r²SCAN+rVV10 with HSE06 band edges predicts that Cr(110)/MgF<sub>2</sub>(101) has an n-SBH of 2.85 eV. r²SCAN+rVV10 predicts that cubic CdF<sub>2</sub>(110)/orthorhombic Ta<sub>3</sub>N<sub>5</sub>(001) has a work of separation of 1.94 J m-2, a d<sub>min</sub> (film–substrate) of 1.99 Å and an interface dipole potential of 0.793 eV. r2SCAN meta-GGA gives calcium palladium oxide (CaPdO<sub>3</sub>) [Pnma] a V/N of 11.4 A^3/atom. r²SCAN+rVV10 with HSE06 band edges predicts that cubic SrS(100) contacted by hexagonal Ho(0001) (remark: this method failed a lab check: a barrier's change between two metals on one substrate; 4f levels left out) has an n-SBH of 0.373 eV and a p-SBH of 3.04 eV. r²SCAN+rVV10 with HSE06 band edges predicts that cubic BaSnO<sub>3</sub>(100) deposited on cubic Si(100) has a VBO (film − the substrate) of -2.69 eV and a CBO (film − the substrate) of -1.22 eV. r2SCAN meta-GGA gives the Mn-Fe-Co-Ni compound Mn<sub>2</sub>FeCoNi<sub>2</sub> [P4mm] a formation energy of -0.23 eV per atom. HSE06 with r²SCAN's spin-orbit shift gives SiH on ZrSeS a calculated band gap of the bottom layer of 1.38 eV and a calculated band gap of the top layer of 2.91 eV. r²SCAN+rVV10 predicts that cubic Cu(111)/tetragonal ZnSb<sub>2</sub>O<sub>6</sub>(100) (remark: this method failed a lab check: work of separation) has a work of separation of 1.64 J m-2. r²SCAN+rVV10 with HSE06 band edges gives Fm-3m SrS(100) on I-42m Cu2HgSiTe4(001) a VBO (film − the substrate) of -1.58 eV and a CBO (film − the substrate) of 1.15 eV. r²SCAN+rVV10 predicts that cubic ZrO<sub>2</sub>(111)/tetragonal MgF<sub>2</sub>(100) has a work of separation of 1.17 J m-2, a d<sub>min</sub> (film–substrate) of 1.98 Å and an interface dipole potential of -0.559 eV. r²SCAN+rVV10 predicts that cubic CaTe(100)/tetragonal SrS<sub>2</sub>(112), lattice match 3 has a work of separation of 0.619 J m-2, a d<sub>min</sub> (film–substrate) of 2.79 Å and an interface dipole potential of 0.672 eV. r2SCAN meta-GGA gives lanthanum aluminum oxide (LaAl<sub>12</sub>O<sub>19</sub>) [P6<sub>3</sub>/mmc] a max. atomic moment of 0.32 Bohr magnetons, a saturation magnetization of 0.02 T, an abs((N_↑ − N_↓)/(N_↑ + N_↓)) at E<sub>F</sub> of 80 % and an energy by which FM order is favored over the best competing order of 10 meV per magnetic atom.